Calculated properties

Q: What does DFT-PBEsol give for a foreign Cu atom on the (110) crystal face of Mo (space group Im3̄m, No. 229) (Cu adsorbed on the terrace of unreconstructed stepped (5 4 1̄), with 11.5 Å terraces and step edges parallel to [11̄1], one adatom every 8.1 Å along the step direction) (remark: converged only to about 0.04 eV)?
A: The work function minus that of the bare surface is -0.14 eV.

Task: estimate the DFT-PBEsol result for a foreign Cu atom on the (0001) crystal face of Ru (space group P6₃/mmc, No. 194) (close-packed A step with fourfold microfacet, stepped (011̄9) without reconstruction (A and B steps alternate, average terrace width 10.5 Å), substitutional Cu_Ru in the step-edge row, 8.1 Å of step per Cu) (remark: converged only to about 0.04 eV).
Answer: work function minus that of the bare surface 0.01 eV

Task: estimate the DFT-PBEsol result for a foreign Ag atom on the (100) crystal face of Cu (space group Fm3̄m, No. 225) (Ag adsorbed on the terrace of unreconstructed stepped (9 1̄ 1), with 11.4 Å terraces and step edges parallel to [011], one adatom every 7.6 Å along the step direction) (remark: converged only to about 0.04 eV).
Answer: work function minus that of the bare surface -0.30 eV